Calculated properties

With r²SCAN, we obtain for Sc4SeS3 in Cmmm an average volume per atom of 18 Å³/atom.

Calculations on a randomly substituted solid solution of Ti2Ga0.75Ge0.25C in P63/mmc with r²SCAN yield an average volume per atom of 14 Å³/atom.